Computed values

| Crystal | Symmetry | Method | Formation energy from the elements [eV per atom] |
|---|---|---|---|
| Mg$_{2}$ZrSn | P4/mmm, No. 123 | r2SCAN | -0.32 |
| Fe7Al | Im-3m | r2SCAN | -0.10 |
| GaVO$_{4}$ | I-4, No. 82 | r²SCAN+rVV10 | -2.29 |
| GaS2 | P-1 | r²SCAN+D4 | -0.56 |